DFT results

Calculations on the monoclinic Mo2Nb2Ta2C3(001) surface in C2/m (14.0 Å film) with DFT-PBE (remark: doubtful: it includes the strain energy of another functional's geometry) yield a surface energy γ of 2.35 J/m2.

Calculations on the (010) surface of Nb2AsP in Imm2 (6.8 Å film) with DFT-PBEsol yield a surface energy γ of 2.67 J/m2.

Calculations on the (11-20) surface of Ti2CN in R-3m (9.0 Å film) with DFT (LDA) yield a DOS near EF (about ±0.2 eV) of 0.452 states/eV per atom.

With SevenNet-0 (machine-learned potential), we obtain for a neutral Cu interstitial in ScAlN2 in P3m1 (36-atom cell, from the pure elements) a formation enthalpy of 2.65 eV.

Calculations on the (111) surface of NiSi2 in Fm-3m (12.4 Å film) with DFT-PBEsol yield a DOS near EF (about ±0.2 eV) of 0.305 states/eV per atom.

Calculations on the tetragonal PtBaSi3(100) surface in I4mm (4.4 Å film) with DFT (LDA) yield a work function φ of 3.39 eV.

Calculations on the trigonal NbGeCSi(11-20) surface in P3m1 (3.7 Å film) with DFT-PBEsol yield a surface energy γ of 1.39 J/m2.

Calculations on the hexagonal Cd3Sc(0001) surface in P63/mmc (9.6 Å film) with DFT-r2SCAN (remark: doubtful) yield a DOS near EF (about ±0.2 eV) of 0.605 states/eV per atom.

Calculations on monoclinic ordered Sc0.8In0.2N in C2/m with MACE-MPA-0 (machine-learned potential) yield a cell volume per atom of 11.7 Å^3/atom.

Calculations on an atomically thin sheet of trigonal HfTe2 in P-3m1 (3 layers) with DFT (LDA) yield a work function φ of 5.04 eV.

With DFT (LDA), we obtain for the (0001) surface of hcp Pb in P63/mmc (14.6 Å film) a work function φ of 4.06 eV. Measurements on Pb (phase not stated) find a work function of 4.25 eV (measured in UHV).

Calculations on CuAu-ordered Al0.5Ga0.5N in P-4m2 with PW91 (remark: doubtful: it includes the strain energy of another functional's geometry) yield an energy of mixing ΔE_mix (reference states: GaN and AlN, both in space group F-43m) of 2.367 meV atom⁻¹.

With revPBE, we obtain for the (11-20) surface of Rb2PdC2 in P-3m1 (10.7 Å film) (remark: doubtful: it includes the strain energy of another functional's geometry) a surface energy γ of 0.24 J/m2.

With DFT-PBEsol, we obtain for Nb substituting for Mo in TaWMoN3 in R3 (1 in 4) a cell length a of 4.996 Å, a c lattice constant of 8.556 Å, a ⟨d⟩ from the doped site to its 6 NNs of 2.193 Å and a relative change in mean atomic volume of 0.529 %.

Calculations on the B20 CoSi(001) surface (17.7 Å film) with PET-OMat-S (machine-learned potential) yield a surface energy γ of 1.87 J/m2.

With PBE+D3(BJ), we obtain for trigonal Pt2SSe2Te in P3m1 a DOS near EF (about ±0.4 eV) of 0.299 states/eV per atom.